First-principles data

| Crystal | Space group | Case | Theory | Total (electronic + ionic) dielectric constant |
|---|---|---|---|---|
| BiLi$_{2}$NaBr$_{6}$ | R$\bar{3}$ | biaxially strained by +2.25% in the (0001) plane | PBEsol | 11 |